crystal & symmetry & system & functional & remark & result \\
\hline
Ba$_{2}$Sb$_{2}$Sr & P$\bar{3}$m1 & - & DFT-PBEsol & - & average volume per atom 41 Å³/atom \\
D019 Ir$_{3}$Mo & - & -1.2% biaxial strain in the (11-20) plane & DFT-r2SCAN & - & density of states N(E) averaged over approximately E$_{F}$ ± 0.2 eV 0.562 states/eV per atom; ΔE vs. the undeformed cell 9.730 meV atom⁻¹; average of the two in-plane principal stresses (tension taken as positive) -9.286 GPa \\
Au$_{2}$Cs$_{3}$I & Immm & - & DFT (LDA) & - & wavenumber of the lowest-lying optical phonon at the Brillouin zone centre (negative if imaginary) 17.19 cm-1 \\
Cu$_{2}$HgSe$_{4}$Ti & I$\bar{4}$2m & - & PET-OMat-S (machine-learned potential) & - & average volume per atom 24 Å³/atom \\
GeO$_{4}$Sn & P2/c & - & r2SCAN+D3(BJ)-ATM & - & average volume per atom 10 Å³/atom \\
CrSi$_{8}$W$_{3}$ & C222 & - & DFT-r2SCAN & doubtful: the cell and its end members may not have kept one structure & CrSi$_{2}$–WSi$_{2}$ mixing energy (Fddd endmembers as reference) 14.47 meV atom⁻¹ \\
CsI$_{4}$Li$_{2}$Rb & Imm2 & +2% biaxial strain in the (100) plane & DFT-PBEsol & - & ΔE vs. the undeformed cell 2.222 meV atom⁻¹; average of the two in-plane principal stresses (tension taken as positive) 0.441 GPa \\
BCl$_{2}$KS$_{3}$Zn$_{2}$ & R32 & - & DD-RSH-CAM & - & theoretical smallest direct gap 5.543 eV \\
Cu$_{4}$NbPt & F$\bar{4}$3m & +1.6% biaxial strain in the (110) plane & WC & - & density of states N(E) averaged over approximately E$_{F}$ ± 0.2 eV 0.602 states/eV per atom; ΔE vs. the undeformed cell 7.267 meV atom⁻¹; average of the two in-plane principal stresses (tension taken as positive) 5.539 GPa \\
GaAl2As3 & Immm & - & DFT-HSE06 & - & average volume per atom 18 Å³/atom \\
LuAsO4 & I41/amd & at 6 GPa & DFT-r2SCAN & - & mass density 7.167 g/cm^3 \\
ZrV3C4 & Pm-3m & on the lattice of ZrTa3C4 & DFT-HSE06 & - & density of states N(E) averaged over approximately E$_{F}$ ± 0.2 eV 0.469 states/eV per atom \\
BaZrF6 & Cmme & - & G0W0+BSE & - & binding energy of the first direct exciton 2.449 eV; lowest bright exciton energy 9.122 eV; RI at 589 nm (incl. excitons) 1.544 \\
WSTe & R3m & - & rev-vdW-DF2 & - & average volume per atom 22 Å³/atom \\
Ba$_{2}$BiBrCa$_{2}$Te$_{2}$ & I4/mmm & - & DFT-r2SCAN & doubtful & effective mass of electrons 0.38 m_e \\
In$_{2}$Se$_{4}$Zn & P$\bar{4}$2m & +1% biaxial strain in the (001) plane & DFT-HSE06 & - & perpendicular strain ε$_{⊥}$ along the (001) normal -1.120 % \\